Calculated properties

InBY4Sb6 (Cm) by MACE-MPA-0 (machine-learned potential) → lowest zone-centre optic mode frequency (negative when imaginary) 17.12 cm⁻¹
Cd3InAlS6 (R3m), on the lattice of Zn3InAlS6 by rVV10 → lowest zone-centre optic mode frequency (negative when imaginary) -30.81 cm⁻¹
YAl2 (yttrium dialuminide) (P6/mmm) by HSE06 → lowest zone-centre optic mode frequency (negative when imaginary) 162.9 cm⁻¹
Mo2GaC MAX phase (P63/mmc) by PBEsol → lowest zone-centre optic mode frequency (negative when imaginary) 80.83 cm⁻¹
Ti2TaSn (P4/mmm) by PET-OMat-S (machine-learned potential) → lowest zone-centre optic mode frequency (negative when imaginary) 121.5 cm⁻¹
LiTaIrAl (F-43m), +1.5% biaxial strain in the (001) plane by r2SCAN+D3(BJ) → lowest zone-centre optic mode frequency (negative when imaginary) 168.2 cm⁻¹, mean electronic dielectric constant ε_∞ 18.64, long-wavelength refractive index n_∞ averaged over polarisation directions 4.318
CoPdNi2 (R3m), +1.2% biaxial strain in the (0001) plane by r2SCAN → lowest zone-centre optic mode frequency (negative when imaginary) 75.40 cm⁻¹
Te2As2S (R-3m), at 1 GPa by r2SCAN+D3(BJ) → lowest zone-centre optic mode frequency (negative when imaginary) 49.90 cm⁻¹
In2AlGaP3As (Cm), +0.5% biaxial strain in the (010) plane by PBEsol → lowest zone-centre optic mode frequency (negative when imaginary) 61.44 cm⁻¹
Mg3Hg3S4Se2 (P4mm) by PET-OMat-S (machine-learned potential) → lowest zone-centre optic mode frequency (negative when imaginary) 27.59 cm⁻¹
Pb5S4Te (R-3m), +1% biaxial strain in the (11-20) plane by PBEsol → lowest zone-centre optic mode frequency (negative when imaginary) 25.98 cm⁻¹
ZnAl2O4 spinel (Fd-3m), -2% biaxial strain in the (110) plane by r2SCAN+D3(BJ)-ATM → lowest zone-centre optic mode frequency (negative when imaginary) 196.0 cm⁻¹, mean electronic dielectric constant ε_∞ 3.199, long-wavelength refractive index n_∞ averaged over polarisation directions 1.788; vs lab value: unstrained ZnAl2O4 (Fd-3m): refractive index = 1.78 (single crystal, at 589 nm, 298 K)
Rb4NbO4 (C2/m) by PBEsol → lowest zone-centre optic mode frequency (negative when imaginary) -190.6 cm⁻¹
CsTiO6Cl (P312) by PBEsol → lowest zone-centre optic mode frequency (negative when imaginary) 16.88 cm⁻¹, mean electronic dielectric constant ε_∞ 3.997, long-wavelength refractive index n_∞ averaged over polarisation directions 1.999
CaMg2CdO4 (Cmmm), +3% biaxial strain in the (001) plane by r2SCAN+D3(BJ)-ATM → lowest zone-centre optic mode frequency (negative when imaginary) -107.0 cm⁻¹, mean electronic dielectric constant ε_∞ 3.737, long-wavelength refractive index n_∞ averaged over polarisation directions 1.933
IrSn2 (Fm-3m) by vdW-DF-cx → lowest zone-centre optic mode frequency (negative when imaginary) 144.7 cm⁻¹